Calculated properties

According to SevenNet-l3i5 (machine-learned potential), Ag6GaSb (Pmm2) (uniaxially strained by -0.75% along [100]) has an energy relative to the unstrained cell of 0.105 meV/atom and a uniaxial stress, positive in tension of -0.237 GPa.
At the GGA-PBE level, Ba3SrZr2O8 (Amm2) (+3% uniaxial strain along [001], other dimensions held) shows an energy relative to the unstrained cell of 7.986 meV/atom and a uniaxial stress, positive in tension of 4.585 GPa.
At the r²SCAN level, hexagonal-diamond Ge (P63/mmc) (+3.6% biaxial strain in the (10-10) plane) shows an energy relative to the unstrained cell of 29.44 meV/atom and a mean in-plane stress, positive in tension of 5.325 GPa.
According to GGA-PBEsol, Cd2Hg3S3Te3Zn (Cm) (+0.5% (001) biaxial strain) has an energy relative to the unstrained cell of 0.413 meV/atom and a mean in-plane stress, positive in tension of 0.447 GPa.
According to PET-OMAD-S (machine-learned potential), C2SiTi (P63mc) (+1.5% (0001) biaxial strain) has an energy relative to the unstrained cell of 5.051 meV/atom and a mean in-plane stress, positive in tension of 4.434 GPa.
At the GGA-PBEsol level, TiO2(B) (C2/m) (-1% uniaxial strain along [010]) shows an energy relative to the unstrained cell of 0.991 meV/atom and a uniaxial stress, positive in tension of -2.423 GPa.
At the GGA-PBE level, AsPSnZn (I212121) (-2% (001) biaxial strain) shows an energy relative to the unstrained cell of 6.084 meV/atom and a mean in-plane stress, positive in tension of -1.975 GPa.
At the CHGNet 0.3.0 (machine-learned potential) level, a sheet of Bi2Se2Te (-1.6% biaxial strain in its plane) shows an energy relative to the unstrained cell of 0.978 meV/atom and a mean in-plane stress, positive in tension of -0.279 N/m.